Calculated properties

formula & space group & system & functional & remark & result \\
\hline
adsorbate-free AlN(101̄0) & - & ordered monolayer of the phosphonic acid C11H23O3P (R-PO(OH)2 → RPO3H* + H*, R = undec-10-enyl, H* on a surface anion) & optB88-vdW on rev-vdW-DF2 geometries & not checked against measurements; a small difference, which magnifies errors; at one density or more, protons moved, so the layer isn't quite the equation's product; at one density or more, the molecules pull a cation off the surface, and may etch it & energy change per molecule added on taking the packing density from 3.24 to 4.32 per nm² (negative if energy is released) -4.4 eV \\
amorphous In-Ga oxide (In:Ga = 1:5) & - & O atom (bonded to 3 Ga at 1.86 to 1.96 Å) (the lower in coupling of 2 such), defect-free, quenched sample 7 & DFT (r2SCAN) & such values missed their lab check; a learned potential made the glass & ¹⁷O quadrupole coupling C_Q (eQV_zz/h) 5.02 MHz; EFG asymmetry parameter η 0.31 \\
In-Zn-O in the amorphous phase (In:Zn at. ratio 1:2) & - & O atom (bonded to 2 In and 2 Zn; to 3 In and 2 Zn without the defect; 3.37 Å from the defect) at an O vacancy with two H 4.3 Å away (charge 0; as two H on metals; the missing O was bonded to 4 In; the metals nearest to the vacant site are In at 2.2 Å, In at 2.7 Å, In at 2.7 Å, In at 2.9 Å and Zn at 3.0 Å) & DFT (r2SCAN) & not checked against measurements; a learned potential made the glass; includes a lasting rearrangement of the glass; with the core hole its sign may differ & O 1s XPS binding energy shift (initial-state approximation) referenced to the mean of all O sites in the defect-free film 0.03 eV; change in the atom's initial-state O 1s binding energy on introducing the defect -0.22 eV \\
Al(C₂H₅)F adsorbed on the ZrAl₃(110) surface, D0₂₃ structure, Al-terminated & - & - & optB88-vdW//rev-vdW-DF2 & the same calculation in rev-vdW-DF2 missed its lab check & formation energy w.r.t. Al(s) + CH₄(g) + HF(g) + H₂(g) -1.39 eV \\
gas-phase oxidative addition of GeH₄ to Ru(tmm)(CO)₂ to give RuH(GeH₃)(tmm)(CO)₂ & - & tmm: trimethylenemethane & ωB97X-D3(BJ) & - & net charge on the Ru atom in reactant 1 by Hirshfeld partitioning 0.34 e; Ge–H bond length (reacting bond, second reactant) 1.53 angstrom; Ge–H Mayer bond order in the second reactant (reacting bond) 0.96; Hirshfeld charge of the germanium atom in the second reactant 0.24 e \\
m-HfO₂(1̄11) (bare, then O exchanged for 2 Br, 3.1/nm²) & - & recoil ejection of HfBr2 from the surface, E_kick = 30.62 eV away from the surface along its normal, on HfBr₂ as a whole incl. bridging ligands, single run, 4 Hf-O and 3 Br-Hf anchoring bonds, Hf 2.50 Å below the topmost atom, 1.31 nm² cell, 0 K & r2SCAN molecular dynamics & - & potential energy gain after 312.98 fs 18.48 eV \\
initially bare hexagonal La2O3(0001), after adsorbing 0.8 HF per nm² & - & 1.20 nm² cell & r2SCAN+rVV10 & a rebuilt layer, which a real surface needn't reach & E_HOMO of the slab's top half (vs. vacuum level) -5.61 eV; lowest unoccupied eigenvalue of the upper half of the slab, aligned to the vacuum level -1.36 eV \\
interstitial F in amorphous InGaZnO4 of low density (5.24 g/cm³) & - & mean over sites & hybrid DFT (HSE06) & a learned potential made the glass; not checked against measurements; a lower hop is often missed; one hop doesn't show how mobile it is & minimum migration barrier for a single F hop in the -1 charge state 0.91 eV \\
gallium monophosphide (GaP) & - & As-on-Ga substitution (As_Ga), lowest-energy configuration for each charge state & hybrid DFT (HSE06) & not checked against measurements & ε(+1/0) − E_VBM at ΔV/V = -1.5% (hydrostatic) 1.178 eV; ε(+1/0) − E_VBM at ΔV/V = +1.5% (hydrostatic) 1.131 eV; (+1/0) charge transition level above the VBM at -2% biaxial strain in the (001) plane 1.097 eV; (+1/0) charge transition level above the VBM at +2% biaxial strain in the (001) plane 0.973 eV; CTL (+1/0) referenced to the valence band edge at -1% strain, uniaxial loading along [110] 1.096 eV; CTL (+1/0) referenced to the valence band edge at +1% strain, uniaxial loading along [110] 1.103 eV \\
In-Zn-O in the amorphous phase (In:Zn at. ratio 2:1) & - & O atom (bonded to 4 In at 2.08 to 2.37 Å), quenched structure 3, no defects & HSE06 on r2SCAN geometries & such values missed their lab check; a learned potential made the glass & ¹⁷O quadrupole coupling C_Q (eQV_zz/h) -2.51 MHz \\
CH2CCHNH adsorbed on Al/Cu-terminated θ-CuAl2(101) & - & - & rev-vdW-DF2 & - & net QTAIM charge on the adsorbate -1.88 e; adsorption-induced work function shift Δφ for a surface area of 1.41 nm² per adsorbate -0.39 eV; highest harmonic vibrational frequency of the adsorbate 3447 cm^-1 \\
amorphous mixed oxide of indium, gallium and zinc in the atomic proportions 1:2:1 & - & Ga atom (bonded to 4 O at 1.83 to 1.88 Å) (the lower in coupling of 2 such), quenched structure 6, no defects & DFT (r2SCAN) & such values missed their lab check; a learned potential made the glass & C_Q(⁷¹Ga) -9.7 MHz; EFG asymmetry parameter η 0.15 \\
gallium mononitride (GaN) & - & complex formed by a B-on-Ga substitution and a Sc-on-Ga substitution (B_Ga–Sc_Ga), charge +1, Cs symmetry, local vibrational mode: the 5th highest of 8, mostly of atoms other than the defect's B, in a phonon gap & DFT (r2SCAN) & its lab check passed, but had no case like this & vibrational frequency in the harmonic approximation 493 cm^-1 \\
Zr₂Al₂O₇ (amorphous) & - & one N2 molecule, at one cell's bottleneck, in a ring of 3 Al, 2 Zr and 5 O atoms, centred 1.27 Å from the nearest atom of the undisturbed glass, closest contact N to O 2.07 Å & r2SCAN on r2SCAN+rVV10 geometries & not checked against measurements; a learned potential made the glass; bonds of the glass change; for the intact gas, which may also react with the glass; the gas is partly an ion, which semilocal DFT favours; one of the path's saddles is unconfirmed, so the barrier may be too low; a lower path may be missing & permeation barrier (highest point on the lowest-barrier path through the glass, relative to the free gas) 5.34 eV; diffusion barrier (highest point on the lowest-barrier path through the glass, relative to the lowest-energy site) 2.38 eV \\
layer-doped Pca21 HfO₂ (Sr cation fraction 6.25%, adjacent cation planes parallel to the ab plane filled in succession, charge compensated by vacancies on 3.12% of the O sublattice) & - & polar–spacer layer exchange pathway, uniform ferroelectric switching in a Hf₃₀Sr₂O₆₂ supercell at zero stress & DFT (PBEsol) & not checked against measurements & polarization switching barrier 92.2 meV per formula unit; energy offset of the reversed-polarization state from the starting state, without dopant migration 55.0 meV per formula unit; spontaneous polarisation along c, taken as half the switched charge 46.7 μC/cm² \\
4H-carborundum & - & complex formed by a S-on-C substitution and the F interstitial (S_C–Fᵢ), 4H polytype, charge 0, Cs symmetry, atom: the defect's F, with 3 Si, 1 S and 4 C as neighbours & PBEsol at r2SCAN's lattice & - & highest local vibrational mode (LVM) frequency with only this atom allowed to move 450 cm^-1 \\
aqueous oxidation of the SiH-Si back bond at a corner site of an H-capped Si10 cluster modelling silicon (111), by ClO⁻ & - & 1 M etchant, +3 explicit H2O, multi-step oxidation & ωB97M-V/SMD//B3LYP-D4 & this method missed its lab check; only the oxidant's O transfer was searched, and its Cl transfer may be much faster & gas-phase electronic energy component of the Gibbs free energy of activation at 25 °C -78.8 kJ mol⁻¹; implicit solvation term in ΔG‡ (25 °C) 75.2 kJ mol⁻¹; zero-point energy contribution to the Gibbs free energy of activation at 25 °C 8.3 kJ mol⁻¹; thermal enthalpy part of the Gibbs energy barrier at 25 °C -0.2 kJ mol⁻¹; entropic contribution (−TΔS‡) to the Gibbs free energy of activation at 25 °C 56.6 kJ mol⁻¹ \\
a single Si adatom on bare RuO2(110) & - & - & transition-state theory on r2SCAN+rVV10 with rev-vdW-DF2's prefactor & this method missed its lab check on barriers; the slab's magnetism may be an artefact & k_hop per path along the easiest direction (T = 25 °C) 2900 s⁻¹; k_hop per path along the easiest direction (T = 100 °C) 190000 s⁻¹; k_hop per path along the easiest direction (T = 250 °C) 2.2e+07 s⁻¹; k_hop per path along the easiest direction (T = 400 °C) 3.1e+08 s⁻¹ \\
Ir(acac)* + H* ⟶ Ir* + Hacac* step on Ir(100) & - & Hacac: acetylacetone (enol), acac: acetylacetonate & r2SCAN+rVV10//rev-vdW-DF2 & this method puts whole depositions too far uphill & ΔrE for separately adsorbed species 0.32 eV \\
alpha-quartz SiO2 & P3221 & S on O's site next to interstitial Na, in its lowest form at each charge & DFT (r2SCAN) & the supercell may bias an open shell's anisotropy; not checked against measurements & strain derivative of the formation energy in charge state 0 under tensile biaxial strain in the (001) plane -188 meV/%; minimum ∂E_form/∂ε over orientations, uniaxial tension along [100] with lateral relaxation, charge state 0 -121 meV/%; strain sensitivity of the defect formation energy under [100] uniaxial tensile stress, signed maximum over orientations (q = 0) -56 meV/% \\
polar Pca2₁ HfO₂ containing Tb on 6.25% of cation sites together with compensating O-site vacancies on 1.56% of O sites & - & 0 GPa, Hf₃₀Tb₂O₆₃ quasirandom supercell, single configuration, single domain, 1-axis on the long axis, 3-axis on the polarization vector as defined from cubic fluorite & DFT (r2SCAN) & not checked against measurements & piezoelectric stress constant e33 -1.26 C/m2; piezoelectric stress constant e31 -1.66 C/m2; piezoelectric stress constant e32 -1.43 C/m2; piezoelectric stress constant e15 -0.27 C/m2; piezoelectric stress constant e24 0.59 C/m2 \\
α-aluminum(III) oxide & R3̄c & Mn-on-Al substitution (Mn_Al), charge +1, spin 3/2, about C3 symmetry, nucleus: O with 1 Mn at 1.87 Å and 3 Al at 1.88 to 2.02 Å, 1.87 Å from the atom with the most spin, mean of 3 alike & DD-PBE0 on HSE06 geometries & - & Fermi contact hyperfine coupling a_iso of ¹⁷O 0.36 MHz; electron–nuclear dipolar coupling constant T for ¹⁷O (A∥ = A_iso + 2T) 3.81 MHz; quadrupolar coupling constant χ of oxygen-17 -4.20 MHz; spin density integrated over the atom's Voronoi cell 0.013 electrons \\
rhodium at the [11̄0] tilt Σ3 (112) symmetric coincidence-site-lattice grain boundary in BCC Mo & - & solute at its minimum-energy site, area per solute 0.73 nm² & DFT (r2SCAN) & - & shortest Rh-Mo distance from the solute 2.68 angstrom; Q_Bader(Rh solute) -0.96 e; site volume of the Rh solute from Voronoi tessellation 15.9 Å3 \\
Ga-Zn-O in the amorphous phase (Ga:Zn at. ratio 1:2) & - & Zn atom (bonded to 4 O; 2.16 Å from the defect) at interstitial H (charge -1; as a hydroxyl; nearest metals Zn at 2.2 Å, Zn at 2.4 Å, Zn at 2.4 Å, Zn at 2.4 Å and Zn at 2.7 Å) & LAK on r2SCAN geometries & such values missed their lab check; a learned potential made the glass; metals trap two of the electrons, and in HSE06 such forms are almost never as stable as charge +1; includes a lasting rearrangement of the glass & ⁶⁷Zn NMR quadrupolar coupling parameter C_Q -13.3 MHz \\
a-SiC:H (42 at.% H, Si₄₀C₄₄H₆₀) & - & reaction Si-Si + H2S → Si-SH + H-Si of one molecule with one Si-Si bond, one scissile bond of 2.4 Å chosen for a low-energy transition state, 3 C and 1 Si around the attacked Si, 3 C and 1 Si around the leaving Si at 96°, 101° and 118° to the scissile bond & r2SCAN on r2SCAN+rVV10 geometries & not checked against measurements; the glass is a bond-switching model & energy of the pre-reaction complex relative to the gas-phase molecule and the bare glass 0.05 eV \\
Ga-Zn-O in the amorphous phase (Ga:Zn at. ratio 1:5) & - & metal with a share of the trapped electrons at interstitial H (charge -1; with two electrons trapped on metals) & HSE06 ΔSCF on r2SCAN geometries & not checked against measurements; a learned potential made the glass; without the cell's charged background, about 0.2 eV higher per unit of positive charge; some sites may ionize in a larger cell; most sites include a lasting rearrangement of the glass; most sites are probably less stable than at charge +1 & avg. ΔBE(Ga 2p) (11 Ga sites, vs. mean Ga BE of the defect-free film) -0.58 eV; ΔEB(Ga 2p) relative to the Ga average in the defect-free film (minimum of 11 Ga sites) -1.09 eV; Ga 2p binding energy minus its mean over Ga atoms in the defect-free film, highest of 11 sites where the atom in question is Ga -0.22 eV \\
elementary step Co(CO)₃(NO)* → Co(CO)₂(NO)* + CO* on CoAl(110) (Al/Co termination) precovered with 4.4 H per nm² & - & 0.91 nm² surface supercell & harmonic transition-state theory on optB88-vdW//rev-vdW-DF2 & the same calculation in rev-vdW-DF2 missed its lab check on clean surfaces' barriers; may be too fast, as any rise to the separated fragments isn't counted & log10 of the forward rate constant in s⁻¹ at 200 °C 9.0; log10 of the forward rate constant in s⁻¹ at 300 °C 9.6; log10 of the forward rate constant in s⁻¹ at 400 °C 10.0; log10 of the unblocked reaction probability per gas-surface encounter at 300 °C (no blocking by the layer) 0.0 \\
otherwise clean Si(111)-2×2 with adatoms & - & band of the Ge-H stretch of GeH bonded to three Si (one mode per cell) at the reacting site before the step H* + H* → H2(g) (at an adatom and the nearest rest atom (Si-H and Ge-H)), 1.5 nm² supercell & DFT (PBEsol) & - & average length of the stretching bonds 1.547 angstrom \\
the aqueous cleavage of the Si-O bond of Si(OH)2F-OH by HF with H3PO4 & - & 3 further explicit waters, etchant at 1 mol/L, its parts already together, associative path & ωB97M-V/SMD//B3LYP-D4 & this method missed its lab check & ΔEel of the Si–O bond-breaking transition state TS3 vs. separated reactants -50.0 kJ mol⁻¹; electronic energy of the post-reaction complex with respect to the separated reactants -62.6 kJ mol⁻¹ \\
beta-gallium sesquioxide & C2/m & complex formed by a Li-on-Ga substitution and the H interstitial (Li_Ga–Hᵢ), gallium site having 4 oxygen neighbours, mean distance 1.84 Å, excess of spin-up over spin-down worth 1 μB at charge 0 and 0 μB at charge -1 & r2SCAN + one-dimensional multiphonon theory with HSE06 coupling & other routes probably dominate; such values missed their lab check badly, and real capture can be far faster & direct nonradiative multiphonon electron capture cross section at T = 300 K, initial charge state 0 7.2e-22 cm² \\
NiSi & Pnma & randomly placed Al atoms on Si sites, 6.2 per 100 lattice sites, or 12% of the Si sites & LDA on PBEsol geometries & - & Fermi-level DOS per atom 0.23 states/(eV atom) \\
decomposition of surface-bound CFO to surface-bound CF and oxygen adatom on Rh(100) & - & - & rev-vdW-DF2 & not checked against measurements & ΔrE for separately adsorbed species -0.08 eV \\